Simulation summary

trigonal Pd4Se3S5 (P3m1, trigonal) by r²SCAN+D3(BJ) => average volume per atom 18.2 Å3/atom
hexagonal TaNi5 (P-62m, hexagonal), under uniaxial strain of -3% in the [0001] direction by r²SCAN+SOC => average volume per atom 11.3 Å3/atom